tetragonal Al5Co2LaPt (space group I4mm)
functional: r2SCAN meta-GGA
net magnetization: 0.0 μB/atom

orthorhombic Br2Cs3ORb (space group Immm)
functional: r²SCAN+rVV10
net magnetization: 0.0 μB/atom

tetragonal CoGa5Y (space group P4/mmm)
functional: r2SCAN meta-GGA
net magnetization: 0.0 μB/atom

trigonal lithium hexahydroxoplatinate(IV) (space group P-31m)
functional: r²SCAN+rVV10
net magnetization: 0.0 μB/atom

spinel Mn ferrite (space group Fd-3m)
functional: r2SCAN meta-GGA
net magnetization: 0.7 μB/atom
observed: saturation moment per atom = 0.714 μB (spinel)

U5Ge3C (space group P63/mcm)
functional: r2SCAN meta-GGA
remark: the magnetic order is undecided
net magnetization: 1.6 μB/atom

CsCuC2 (space group P42/mmc)
functional: r2SCAN meta-GGA
net magnetization: 0.0 μB/atom

tetragonal FeMo2O6 (space group P42/mnm)
functional: r²SCAN+U
net magnetization: 0.2 μB/atom

Hf2AsI2 (space group R-3m)
functional: DFT (PBE)
net magnetization: 0.0 μB/atom

Zr4AlAs (space group I422)
functional: r2SCAN meta-GGA
net magnetization: 0.0 μB/atom

tetragonal CrO6W2 (space group P42/mnm)
functional: r²SCAN+U
net magnetization: 0.7 μB/atom

tetragonal MnO4Sb (space group I41md)
functional: DFT (PBE)
net magnetization: 0.7 μB/atom

monoclinic Fe6Na3O10 (space group C2/c)
functional: r²SCAN+U
net magnetization: 1.1 μB/atom

trigonal HHgSbSr (space group P3m1)
functional: r2SCAN meta-GGA
net magnetization: 0.0 μB/atom

RbCdIn2P3 (space group P63/mmc)
functional: r2SCAN meta-GGA
net magnetization: 0.0 μB/atom

orthorhombic Ba3FeO5 (space group Ibam)
functional: r2SCAN meta-GGA
net magnetization: 0.0 μB/atom

triclinic F9Li2Ni2 (space group P1)
functional: r²SCAN+U
net magnetization: 0.2 μB/atom

Ba2RhTaSe6 (space group P-3m1)
functional: r²SCAN+rVV10
net magnetization: 0.0 μB/atom

triclinic LiLu2O6Sb (space group P1)
functional: HSE06 hybrid DFT
net magnetization: 0.0 μB/atom

hexagonal MnNi4Sc (space group P63mc)
functional: r2SCAN meta-GGA
net magnetization: 1.0 μB/atom

tetragonal B2Gd2Ir5Sn (space group P4/mbm)
functional: r2SCAN meta-GGA
net magnetization: 1.4 μB/atom

cubic BaO3Tc (space group Pm-3m)
functional: HSE06 hybrid DFT
net magnetization: 0.0 μB/atom

cubic CaLiNi4 (space group F-43m)
functional: r2SCAN meta-GGA
remark: the magnetic order is undecided
net magnetization: 0.2 μB/atom

triclinic Bi4CoLiO8 (space group P-1)
functional: r²SCAN+U
net magnetization: 0.0 μB/atom

monoclinic sodium nickelate (space group Cc)
functional: r²SCAN+U
remark: the magnetic order is undecided
net magnetization: 0.2 μB/atom

CsKSe (space group F-43m)
functional: r²SCAN+rVV10
net magnetization: 0.0 μB/atom

tetragonal GdOsSi3 (space group I4mm)
functional: r2SCAN meta-GGA
net magnetization: 0.0 μB/atom

trigonal Cl6CoLiW (space group P321)
functional: r²SCAN+U+rVV10
net magnetization: 0.0 μB/atom

tetragonal AsCrMn (space group P4/nmm)
functional: DFT (PBE)
net magnetization: 0.0 μB/atom

FeOF (space group P21/c)
functional: HSE06 hybrid DFT
net magnetization: 0.0 μB/atom

tetragonal Rh2Si2Y (space group I4/mmm)
functional: r2SCAN meta-GGA
net magnetization: 0.0 μB/atom

orthorhombic CdGe2Na2S6 (space group Fdd2)
functional: r²SCAN+rVV10
net magnetization: 0.0 μB/atom